1. Li2MgGeSe4 (space group Pmn21), (230) surface: r2SCAN+rVV10 surface energy per unit area 0.42 J m⁻²
2. Ni6 O8 Ti1 (010) (space group #63): DFT (r2SCAN) surface energy per unit area 1.58 J m⁻²